near-interface oxygen vacancy in the a-HfO₂/a-In₂O₃ stack with 2 La substituted for 2 Hf next to the vacancy, 0.0 Å deep in a-HfO₂, measured from interface 1 by TASK (remark: one site in one model; the defect moves or rebonds away from this site; the same calculation in HSE06 missed its lab check) → (+2/0) charge transition level above the VBM of amorphous In₂O₃ 0.40 eV
cubic Al (Fm3̄m), interstitial-interstitial B–O complex, 108-site supercell, pair separation 3.22 Å, 1 common host neighbor, B coordinated by 6 Al and O by 4 Al by PBEsol on rescaled r²SCAN geometries (remark: not checked against measurements; takes r2SCAN's k-mesh correction, which is too large for this functional) → Eb (positive if bound) 0.148 eV